DFT results

A15 V₃Sn, point defect Mo_{V}, 1 in 24 by PBEsol -> ΔE_sub -0.09 eV
Fe₅CoPd₄ in No. 47 by PET-OMat-S (machine-learned potential) -> volume 13.3 Å³/atom
In7HgP4As4 in P1, middle pair by MACE-MPA-0+D3(BJ) (machine-learned potential) (remark: doubtful: the cell, or its vacuum, may be too small for this result) -> energy change ΔE on forming the pair from isolated defects 0.244 eV
ZrTaC(1 1 0) surface in No. 12, 9.1 Å film by r2SCAN+SOC -> average DOS within approximately ±0.2 eV of the Fermi level 0.656 states/eV per atom
Sc₂Ir₃Rh₃B₄ in No. 10, point defect Fe_{Ir} (site 1 of 2), 1 in 6 by PBEsol -> ΔE_sub 0.22 eV
K₂MnHgCl₆ in No. 2 by PET-OMat-S (machine-learned potential) (remark: not the ground state) -> lowest ω_opt(Γ) (< 0 if imaginary) 26.81 1/cm
HgZn₃Te₄ in No. 25 by DD-r2SCANH -> computed largest energy gap near the Fermi level 1.665 eV, computed HOMO-LUMO energy gap ΔE_HL 1.665 eV
V₂Sn₃S₁₀ in No. 12, free-standing 2D crystal, 2 layers by r2SCAN+D3(BJ) -> highest spin moment of any atom 1.107 μB
Ba₂Mn₃As₂O₂ in No. 139 by HSE06 (remark: not the ground state) -> computed energy band gap 0.00 eV
strontium iodide in No. 166, free-standing 2D crystal, 2 layers by LDA -> cleavage energy 0.10 J/m2
BaPd₂Cu₃ in No. 191, point defect V_{Cu}×, 36-atom cell by SG4 -> average DOS within approximately ±0.4 eV of the Fermi level 0.333 states/eV per atom
LaZn2GaAl in Imm2, (010) surface, 10.5 Å film by PBEsol -> computed energy band gap 0.00 eV
SnPtSSe3 in P3m1, neutral Pt vacancy, 24-atom cell, from the pure elements by rev-vdW-DF2 -> defect formation energy 3.28 eV
SrSiAs₂, (110)-oriented film, about 10 Å thick (on the ordered crystal's own axes), with P for the outermost As by HSE06 -> computed direct band gap 2.034 eV
Si₃Ge₂Sn(0 1 0) surface in No. 8, 8.0 Å film, hydrogen-capped by HSE06 -> film thickness t between the outermost non-hydrogen atom centers 6.250 Å, minimum interatomic distance excluding H atoms 2.342 Å
NbPd₁₄Zn in No. 123, point defect V_{Pd}× (site 4 of 5), 32-atom cell by HSE06 -> average DOS within approximately ±0.4 eV of the Fermi level 0.588 states/eV per atom